DFT results

LuNi4Cd (F-43m), neutral Ni_Cd, cell size N_atoms = 24 | r2SCAN | average DOS within approximately ±0.4 eV of the Fermi level: 1.013 states/eV per atom
Pt2Pd3Zn2, (100)-oriented film, ~13 Å thick, indexed on the ordered crystal's axes, outermost Pd replaced by Au | HSE06 | average DOS within approximately ±0.2 eV of the Fermi level: 0.283 states/eV per atom
CaSc2Zn9 (C2/m), neutral Zn_Sc, cell size N_atoms = 36 | vdW-DF2 | average DOS within approximately ±0.4 eV of the Fermi level: 0.542 states/eV per atom
Al4N3P (Pm) | PBEsol | atomic volume: 12.5 Å³ per atom
Zr7As4 (P-1), neutral Zr vacancy (site 3 of 8), 44-atom cell | r2SCAN | average DOS within approximately ±0.4 eV of the Fermi level: 0.629 states/eV per atom
Ti2W2C3(001) (C2/m), 10.3 Å slab | r²SCAN+SOC | E_vac − E_F: 4.08 eV
HfPt2Au (P4/mmm) | r²SCAN+SOC | average DOS within approximately ±0.2 eV of the Fermi level: 0.257 states/eV per atom | mean carrier speed at the Fermi energy: 7.366 10⁵ m/s
Nb3Si2 (P4/mbm), (101) surface, 7.7 Å film | PBEsol | average DOS within approximately ±0.2 eV of the Fermi level: 0.685 states/eV per atom